Calculated properties

| Crystal | Space group | Case | Theory | Remark | Result |
|---|---|---|---|---|---|
| Ge2Sn3 | No. 160 | - | hybrid DFT (HSE06) | - | formation energy per atom 0.05 eV/atom |
| Sc2AlIn | No. 225 | - | AM05 | - | stiffness matrix element C44 76.17 GPa; ν_H 0.325 |
| Ir6Zn3ZrAl2 | Immm | -1.5% biaxial strain in the (100) plane | DFT (r2SCAN) | - | largest Zr–ligand distance in the first coordination shell 3.010 Å; perpendicular strain ε_⊥ along the (100) normal 1.206 % |
| Rb4AuICl2 | No. 10 | - | DFT (PBEsol) | doubtful | directionally averaged hole effective mass (harmonic mean) 1.796 m₀ |
| Co2AlGa2 | P-3m1 | - | hybrid DFT (HSE06) | - | formation energy per atom -0.08 eV/atom |
| K2CoF2Br2 | No. 12 | - | MACE-MPA-0 (machine-learned potential) | - | mean atomic volume 25.0 Å3/atom |
| AgCu2PSe4 | No. 121 | - | PET-MAD-S 1.6+D3(BJ) (machine-learned potential) | - | lowest optical phonon frequency at Γ (imaginary shown as negative) 22.98 cm^-1 |
| MgPb2S2Se | No. 71 | - | PET-OMat-S (machine-learned potential) | - | formation energy per atom -0.76 eV/atom |